{"compound": "non-crystalline In–Ga–Zn oxide with [In]:[Ga]:[Zn] = 4:1:1", "system": "O atom (bonded to 3 In and 1 Zn; 2.54 Å from the defect) at an O vacancy (charge 0; the missing O was bonded to 4 In; nearest metals In at 1.6 Å, In at 2.0 Å, In at 2.2 Å, In at 2.6 Å and Ga at 3.7 Å)", "method": "r²SCAN", "remark": "not checked against measurements; a learned potential made the glass; it may ionize in a larger cell; with the core hole its sign may differ", "O 1s BE shift (initial state only) vs. mean O BE of the defect-free film [eV]": 0.13, "initial-state O 1s core-level binding energy shift relative to the same atom in the defect-free structure [eV]": 0.34}
{"compound": "amorphous In-Zn-O with In:Zn = 1:5", "system": "O atom (bonded to 1 In and 3 Zn; 3.14 Å from the defect) at an O vacancy (charge 0; the missing O was bonded to 4 Zn; nearest metals Zn at 1.5 Å, Zn at 1.8 Å, Zn at 2.0 Å, Zn at 2.4 Å and Zn at 3.2 Å)", "method": "r²SCAN", "remark": "not checked against measurements; a learned potential made the glass; with the core hole its sign may differ", "O 1s BE shift (initial state only) vs. mean O BE of the defect-free film [eV]": -0.20, "initial-state O 1s core-level binding energy shift relative to the same atom in the defect-free structure [eV]": -0.08}
{"compound": "non-crystalline In–Ga–Zn oxide with [In]:[Ga]:[Zn] = 4:2:3", "system": "O atom (bonded to 1 Ga and 2 Zn; 2.53 Å from the defect) at an O vacancy holding one H (charge -1; as H on metal; the missing O was bonded to 2 In and 1 Zn; nearest metals In at 1.7 Å, In at 2.1 Å, Zn at 2.1 Å, In at 3.4 Å and In at 3.5 Å)", "method": "r²SCAN", "remark": "not checked against measurements; a learned potential made the glass; metals trap two of the electrons, and in HSE06 such forms are almost never as stable as charge +1; without the cell's charged background, about 0.2 eV higher per unit of positive charge; with the core hole its sign may differ", "O 1s BE shift (initial state only) vs. mean O BE of the defect-free film [eV]": -0.71, "initial-state O 1s core-level binding energy shift relative to the same atom in the defect-free structure [eV]": -0.20}
{"compound": "Ga2O3 in the amorphous state", "system": "O atom (bonded to 3 Ga; 2.20 Å from the defect) at interstitial H (charge +1; as a hydroxyl; nearest metals Ga at 2.5 Å, Ga at 2.6 Å, Ga at 2.6 Å, Ga at 3.2 Å and Ga at 3.3 Å)", "method": "r²SCAN", "remark": "not checked against measurements; a learned potential made the glass; without the cell's charged background, about 0.2 eV higher per unit of positive charge; with the core hole its sign may differ", "O 1s BE shift (initial state only) vs. mean O BE of the defect-free film [eV]": -0.23, "initial-state O 1s core-level binding energy shift relative to the same atom in the defect-free structure [eV]": 0.10}
{"compound": "InGaZnO4 in the amorphous state", "system": "O atom (bonded to 4 In; 2.46 Å from the defect) at an O vacancy holding one H (charge +1; as H on metal; the missing O was bonded to 3 In and 1 Zn; nearest metals Zn at 2.1 Å, In at 2.1 Å, In at 2.6 Å, In at 2.8 Å and Ga at 3.0 Å)", "method": "r²SCAN", "remark": "not checked against measurements; a learned potential made the glass; the structure isn't a minimum in HSE06; without the cell's charged background, about 0.2 eV higher per unit of positive charge; with the core hole its sign may differ", "O 1s BE shift (initial state only) vs. mean O BE of the defect-free film [eV]": 0.53, "initial-state O 1s core-level binding energy shift relative to the same atom in the defect-free structure [eV]": 0.24}
{"compound": "non-crystalline In–Ga–Zn oxide with [In]:[Ga]:[Zn] = 1:1:4", "system": "O atom (bonded to 1 Ga and 3 Zn; 3.17 Å from the defect) at an O vacancy holding one H (charge -1; as H on metal; the missing O was bonded to 4 Zn; nearest metals Zn at 1.9 Å, Zn at 2.1 Å, Zn at 2.1 Å, Zn at 2.8 Å and Zn at 3.0 Å)", "method": "r²SCAN", "remark": "not checked against measurements; a learned potential made the glass; it may ionize in a larger cell; metals trap two of the electrons, and in HSE06 such forms are almost never as stable as charge +1; without the cell's charged background, about 0.2 eV higher per unit of positive charge; with the core hole its sign may differ", "O 1s BE shift (initial state only) vs. mean O BE of the defect-free film [eV]": -0.01, "initial-state O 1s core-level binding energy shift relative to the same atom in the defect-free structure [eV]": 0.11}
{"compound": "non-crystalline In–Ga–Zn oxide with [In]:[Ga]:[Zn] = 3:2:1", "system": "O atom (bonded to 3 In and 1 Ga; 3.17 Å from the defect) at interstitial H (charge +1; as a hydroxyl; nearest metals Ga at 2.4 Å, Ga at 2.7 Å, In at 2.8 Å, Ga at 3.1 Å and Ga at 3.4 Å)", "method": "r²SCAN", "remark": "not checked against measurements; a learned potential made the glass; without the cell's charged background, about 0.2 eV higher per unit of positive charge; with the core hole its sign may differ", "O 1s BE shift (initial state only) vs. mean O BE of the defect-free film [eV]": 0.55, "initial-state O 1s core-level binding energy shift relative to the same atom in the defect-free structure [eV]": 0.24}
{"compound": "amorphous In-Zn oxide (In:Zn = 1:1)", "system": "O atom (bonded to 2 In and 2 Zn; 3.98 Å from the defect) at an O vacancy holding one H (charge +1; as H on metal; the missing O was bonded to 3 In and 1 Zn; nearest metals Zn at 1.9 Å, In at 2.2 Å, In at 2.6 Å, In at 2.7 Å and Zn at 2.7 Å)", "method": "r²SCAN", "remark": "not checked against measurements; a learned potential made the glass; without the cell's charged background, about 0.2 eV higher per unit of positive charge; with the core hole its sign may differ", "O 1s BE shift (initial state only) vs. mean O BE of the defect-free film [eV]": -0.12, "initial-state O 1s core-level binding energy shift relative to the same atom in the defect-free structure [eV]": 0.02}
{"compound": "non-crystalline In–Ga–Zn oxide with [In]:[Ga]:[Zn] = 1:3:6", "system": "O atom (bonded to 2 Ga and 2 Zn; to 2 Ga and 1 Zn without the defect; 2.56 Å from the defect) at an O vacancy (charge +2; the missing O was bonded to 2 Ga and 1 Zn; nearest metals Ga at 1.8 Å, Zn at 2.0 Å, Ga at 2.7 Å, Zn at 3.0 Å and Zn at 3.5 Å)", "method": "r²SCAN", "remark": "not checked against measurements; a learned potential made the glass; includes a lasting rearrangement of the glass; without the cell's charged background, about 0.2 eV higher per unit of positive charge; with the core hole its sign may differ", "O 1s BE shift (initial state only) vs. mean O BE of the defect-free film [eV]": 0.40, "initial-state O 1s core-level binding energy shift relative to the same atom in the defect-free structure [eV]": 0.41}
{"compound": "non-crystalline In–Ga–Zn oxide with [In]:[Ga]:[Zn] = 2:2:1", "system": "O atom (neighbours Ga at 1.80 Å (which has 4 O), Ga at 1.80 Å (4 O); 2.92 Å from the defect) at interstitial H (charge -1; as H on metal; nearest metals Ga at 1.7 Å, Zn at 1.8 Å, Zn at 2.7 Å, Ga at 3.0 Å and Ga at 3.1 Å)", "method": "r²SCAN", "remark": "not checked against measurements; a learned potential made the glass; usually not the lowest form at this charge; without the cell's charged background, about 0.2 eV higher per unit of positive charge; with the core hole its sign may differ", "O 1s BE shift (initial state only) vs. mean O BE of the defect-free film [eV]": -0.48, "initial-state O 1s core-level binding energy shift relative to the same atom in the defect-free structure [eV]": -0.81}
{"compound": "amorphous In-Ga-Zn oxide (In:Ga:Zn = 1:3:2)", "system": "O atom (bonded to 2 Ga and 1 Zn; 3.45 Å from the defect) at an O vacancy (charge +2; the missing O was bonded to 3 Ga; nearest metals Ga at 2.3 Å, Ga at 2.6 Å, Ga at 2.8 Å, Ga at 2.8 Å and Zn at 2.9 Å)", "method": "r²SCAN", "remark": "not checked against measurements; a learned potential made the glass; without the cell's charged background, about 0.2 eV higher per unit of positive charge; with the core hole its sign may differ", "O 1s BE shift (initial state only) vs. mean O BE of the defect-free film [eV]": 0.01, "initial-state O 1s core-level binding energy shift relative to the same atom in the defect-free structure [eV]": -0.01}
{"compound": "amorphous In-Ga-Zn oxide (In:Ga:Zn = 5:1:3)", "system": "O atom (bonded to 4 In; 2.87 Å from the defect) at interstitial H (charge -1; as a hydroxyl; nearest metals Zn at 2.4 Å, In at 2.6 Å, In at 2.7 Å, In at 2.7 Å and In at 2.8 Å)", "method": "r²SCAN", "remark": "not checked against measurements; a learned potential made the glass; it may ionize in a larger cell; metals trap two of the electrons, and in HSE06 such forms are almost never as stable as charge +1; without the cell's charged background, about 0.2 eV higher per unit of positive charge; with the core hole its sign may differ", "O 1s BE shift (initial state only) vs. mean O BE of the defect-free film [eV]": 0.46, "initial-state O 1s core-level binding energy shift relative to the same atom in the defect-free structure [eV]": 0.26}
{"compound": "amorphous In-Ga-Zn oxide (In:Ga:Zn = 2:1:2)", "system": "O atom (bonded to 1 Ga and 2 Zn; to 1 Ga and 3 Zn without the defect; 2.88 Å from the defect) at an O vacancy (charge +2; the missing O was bonded to 1 In and 2 Ga; nearest metals Ga at 2.6 Å, In at 2.7 Å, Ga at 2.8 Å, Zn at 3.3 Å and Ga at 3.3 Å)", "method": "r²SCAN", "remark": "not checked against measurements; a learned potential made the glass; without the cell's charged background, about 0.2 eV higher per unit of positive charge; with the core hole its sign may differ", "O 1s BE shift (initial state only) vs. mean O BE of the defect-free film [eV]": 0.40, "initial-state O 1s core-level binding energy shift relative to the same atom in the defect-free structure [eV]": -0.13}
{"compound": "amorphous In-Ga oxide (In:Ga = 1:1)", "system": "O atom (bonded to 3 In and 1 Ga; 3.13 Å from the defect) at interstitial H (charge -1; as H on metal; nearest metals In at 1.8 Å, Ga at 2.1 Å, In at 2.3 Å, Ga at 3.3 Å and In at 3.4 Å)", "method": "r²SCAN", "remark": "not checked against measurements; a learned potential made the glass; usually not the lowest form at this charge; without the cell's charged background, about 0.2 eV higher per unit of positive charge; with the core hole its sign may differ", "O 1s BE shift (initial state only) vs. mean O BE of the defect-free film [eV]": 0.06, "initial-state O 1s core-level binding energy shift relative to the same atom in the defect-free structure [eV]": -0.18}
{"compound": "non-crystalline In–Ga–Zn oxide with [In]:[Ga]:[Zn] = 1:2:1", "system": "O atom (bonded to 1 In and 2 Ga; 2.64 Å from the defect) at interstitial H (charge +1; as a hydroxyl; nearest metals Ga at 2.4 Å, Ga at 2.4 Å, Zn at 2.4 Å, Ga at 2.7 Å and Zn at 2.8 Å)", "method": "r²SCAN", "remark": "not checked against measurements; a learned potential made the glass; without the cell's charged background, about 0.2 eV higher per unit of positive charge; with the core hole its sign may differ", "O 1s BE shift (initial state only) vs. mean O BE of the defect-free film [eV]": -0.03, "initial-state O 1s core-level binding energy shift relative to the same atom in the defect-free structure [eV]": 0.05}
{"compound": "amorphous In-Ga-Zn oxide (In:Ga:Zn = 1:1:2)", "system": "O atom (bonded to 3 In and 1 Zn; 2.79 Å from the defect) at an O vacancy holding two H (charge +2; as one H on metal and a hydroxyl; the missing O was bonded to 3 In and 1 Zn; nearest metals Zn at 1.9 Å, In at 2.0 Å, In at 2.3 Å, In at 2.9 Å and Zn at 3.7 Å)", "method": "r²SCAN", "remark": "not checked against measurements; a learned potential made the glass; without the cell's charged background, about 0.2 eV higher per unit of positive charge; with the core hole its sign may differ", "O 1s BE shift (initial state only) vs. mean O BE of the defect-free film [eV]": 0.13, "initial-state O 1s core-level binding energy shift relative to the same atom in the defect-free structure [eV]": 0.34}